First-principles data

The neutral Cs vacancy in At1 Cs4 O5 (I4) (30 atoms per supercell, pure elements as reference) was studied in HSE06 (remark: doubtful: it includes the strain energy of another functional's geometry), where its energy of formation equals 2.25 eV.
Within PBEsol, a neutral Al vacancy in Sc3Al3WO12 (R3) (38-atom cell, from the pure elements) is found to have an energy of formation of 9.91 eV.
The neutral Zr vacancy (4-fold site) in La1 Nb1 O8 Zr2 (C2) (24 atoms per supercell, pure elements as reference) was studied in AM05 (remark: doubtful: it includes the strain energy of another functional's geometry), where its energy of formation equals 14.81 eV.
The neutral Al vacancy (site 1 of 3) in Al9 Sr1 Y2 (R-3m) (48 atoms per supercell, pure elements as reference) was studied in LDA (remark: doubtful: it includes the strain energy of another functional's geometry), where its energy of formation equals 1.51 eV.
The neutral Ba vacancy (site 1 of 3) in Ba5 Li1 Nb4 O15 (R-3m) (25 atoms per supercell, pure elements as reference) was studied in r2SCAN+rVV10, where its energy of formation equals 7.33 eV.
The neutral Ga vacancy (site 3 of 3) in Al3 As2 Ga3 P4 (Cm) (36 atoms per supercell, pure elements as reference) was studied in r2SCAN, where its energy of formation equals 4.35 eV.
Within PBEsol, neutral Ta on the Nb site in Nb1 Ta5 Ti2 (I4/mmm) (32 atoms per supercell, pure elements as reference) is found to have an energy of formation of 0.02 eV.
Within r2SCAN+D3(BJ), neutral interstitial Se in Ga5 In1 S1 Se5 (Cm) (36 atoms per supercell, pure elements as reference) is found to have an energy of formation of 2.24 eV.
The neutral Ga vacancy (site 3 of 7) in As4 Ga7 N1 P2 (P1) (28 atoms per supercell, pure elements as reference) was studied in HSE06 (remark: doubtful: it includes the strain energy of another functional's geometry), where its energy of formation equals 4.17 eV.
Within r2SCAN, neutral interstitial Se in P1 Sc1 Se1 Zr1 (R3m) (52 atoms per supercell, pure elements as reference) is found to have an energy of formation of 2.92 eV.
Within LDA, the neutral S vacancy (site 2 of 4) in Cd7 Hg1 S4 Se4 (P1) (32 atoms per supercell, pure elements as reference) (remark: doubtful: it includes the strain energy of another functional's geometry) is found to have an energy of formation of 2.56 eV.
Within HSE06, neutral In on the Ga site (site 1 of 2) in Al1 As3 Ga1 In1 (C2) (36 atoms per supercell, pure elements as reference) (remark: doubtful: it includes the strain energy of another functional's geometry) is found to have an energy of formation of 0.28 eV.
Within BEEF-vdW, a neutral Ti vacancy in Ti2WCu (P4/mmm) (32-atom cell, from the pure elements) (remark: doubtful: it includes the strain energy of another functional's geometry) is found to have an energy of formation of 2.94 eV.
Neutral As on the N site in As1 Ca1 Mn2 N1 (Cmcm) (30 atoms per supercell, pure elements as reference) was studied in PBEsol, where its energy of formation equals 2.44 eV.
Neutral Si on the Ta site in Si8 Ta2 Ti1 Zr1 (Amm2) (36 atoms per supercell, pure elements as reference) was studied in r2SCAN, where its energy of formation equals 3.18 eV.
Within revTPSS, neutral interstitial H in Ge3 Hf1 O8 (C2/m) (36 atoms per supercell, pure elements as reference) (remark: doubtful: it includes the strain energy of another functional's geometry) is found to have an energy of formation of 1.71 eV.